H-transfer step from adsorbed CH3CH2CH2C to the Ru(0001) surface, CH3CH2CH2C* → CH2CH2CH2C* + H*
functional: harmonic transition-state theory on r2SCAN+rVV10//rev-vdW-DF2
remark: the same calculation in rev-vdW-DF2 missed its lab check on barriers
log10 of the forward rate constant in s⁻¹ (200 °C): 6.6
log10 of the forward rate constant in s⁻¹ (300 °C): 7.5
log10 of the forward rate constant in s⁻¹ (400 °C): 8.2
log10 of the backward rate constant in s⁻¹ (300 °C, per site at unit coverages): 3.8